| crystal | system | theory | remark | Φ$_n$ (P pointing away from the interface) [eV] | electron injection barrier at the electrode to which the polarization points [eV] | Φ$_p$ (P pointing away from the interface) [eV] | hole barrier Φ$_h$ at the interface with positive bound polarization charge [eV] |
|---|---|---|---|---|---|---|---|
| shorted thin-film capacitor of wurtzite-structured ZnO(0001) with Ta-terminated TaN(111) as top and bottom electrodes | 8 cation planes across the film, misfit taken up by straining the rock-salt TaN, single-domain configuration | PBEsol on r2SCAN+rVV10 geometries | the same calculation in HSE06 missed its lab check; an interface reacted; sensitive to the k-mesh; carriers spilled into the film in r2SCAN+rVV10, so barriers and fields reflect a pinned band edge, not the interface | -0.48 | -0.50 | 1.19 | 1.21 |
| short-circuited NbN(111)/Pca2_1-HfO$_2$(001)/NbN(111) heterostructure with each electrode terminated by its Nb plane | 8-cation-layer film, NaCl-type NbN coherently strained to it, single domain, atomically abrupt interfaces, cubic fluorite as the polarization reference | PBEsol with a finer k-mesh on r2SCAN+rVV10 geometries | the same calculation in HSE06 missed its lab check | 1.18 | 1.79 | 3.25 | 2.64 |
| short-circuited MIM structure (insulator: wurtzite AlN(0001), electrodes: MoSi$_2$(110)) | 8 cation planes thick, tetragonal MoSi2 strained to fit the film, abrupt single-domain model | TASK on r2SCAN+rVV10 geometries | the same calculation in HSE06 missed its lab check; an electrode reconstructed | 3.61 | 3.51 | 2.40 | 2.49 |
| short-circuited TiB$_2$(0001)/Pca2_1-Hf$_{0.5}$Zr$_{0.5}$O$_2$(001)/TiB$_2$(0001) heterostructure with each electrode terminated by its B plane | 8 cation layers thick, ordered alloy, AlB$_2$-type TiB$_2$ strained to match the film, abrupt interfaces, single domain, polarization relative to cubic fluorite | HSE06 band edges on the r2SCAN+rVV10 line-up | this method missed its lab check | 2.52 | 3.16 | 3.30 | 2.67 |
| shorted ferroelectric capacitor with P4mm KNbO$_3$(001) meeting the terminal Ir plane of IrAl(001) at both interfaces | 17 cation-containing layers, KO facing the electrodes, IrAl of CsCl type strained into registry with the film, atomically abrupt, monodomain | spin-polarized r2SCAN+rVV10 on geometries relaxed without spin | the same calculation in HSE06 missed its lab check; the electrode is strained by up to 6.1%; sensitive to the k-mesh; carriers spilled into the film in r2SCAN+rVV10, so barriers and fields reflect a pinned band edge, not the interface | 0.49 | -0.31 | 1.49 | 2.29 |
| short-circuited Mo(110)/wurtzite AlN(0001)/Mo(110) capacitor | sharp-interface monodomain model, 6 cation planes, Mo (bcc, Im-3m) strained to the film's in-plane cell | LDA on r2SCAN+rVV10 geometries | the same calculation in HSE06 missed its lab check; the film is so thin that its interfaces distort its middle | 1.95 | 2.54 | 2.40 | 1.80 |
| shorted thin-film capacitor of wurtzite-structured AlN(0001) with O-terminated RuO$_2$(101) as top and bottom electrodes | rutile RuO$_2$ strained onto a monodomain film 8 cation planes thick | spin-polarized r2SCAN+rVV10 on geometries relaxed without spin | the same calculation in HSE06 missed its lab check; an electrode reconstructed; an interface reacted | 4.09 | 2.74 | 0.80 | 2.15 |
| MFM capacitor at 0 V (ferroelectric: tetragonal P4mm PbTiO$_3$ (001), both electrodes: Pt (001)) | 17 cation planes thick, ending in PbO, fcc Pt strained to fit the film, abrupt single-domain model | HSE06 band edges on the r2SCAN+rVV10 line-up | this method missed its lab check | 1.78 | 1.38 | 1.16 | 1.56 |
| a shorted capacitor of polar (Pca21) HfO2 (001) between Au(111) electrodes | 8 cation planes thick, fcc Au strained to fit the film, abrupt single-domain model, polarization counted from cubic fluorite | TASK on r2SCAN+rVV10 geometries | the same calculation in HSE06 missed its lab check; an electrode reconstructed | 3.75 | 3.77 | 2.14 | 2.12 |
| short-circuited W(110)/Hf$_{0.5}$Zr$_{0.5}$O$_2$(001)/W(110) capacitor with a polar Pca2_1 film | single-domain ordered alloy film of 8 cation planes at a biaxial strain of +2%, atomically sharp contacts to bcc tungsten strained to match it, polarization with respect to the cubic fluorite phase | HSE06 band edges on the r2SCAN+rVV10 line-up | this method missed its lab check | 1.96 | 2.30 | 3.75 | 3.40 |
| short-circuited Mo(110)/Hf$_{0.5}$Zr$_{0.5}$O$_2$(001)/Mo(110) capacitor with a polar Pca2_1 film | 8-cation-layer ordered-alloy film, bcc-Mo electrodes strained to the film lattice, monodomain, sharp interfaces, P relative to cubic fluorite, topmost cation layer fully substituted with La, 1/2 O vacancies at the top interface per cation in that layer, P pointing toward the top electrode | LDA on r2SCAN+rVV10 geometries | the same calculation in HSE06 missed its lab check | 1.29 | 1.22 | 2.68 | 2.75 |
| shorted ferroelectric capacitor with P4mm PbTiO$_3$(001) meeting the terminal Co plane of CoAl(001) at both interfaces | 17 cation-containing layers, PbO facing the electrodes, CoAl of CsCl type strained into registry with the film, atomically abrupt, monodomain | PBEsol with a finer k-mesh on r2SCAN+rVV10 geometries | the same calculation in HSE06 missed its lab check; sensitive to spin; carriers spilled into the film in r2SCAN+rVV10, so barriers and fields reflect a pinned band edge, not the interface | 0.55 | -0.11 | 1.13 | 1.79 |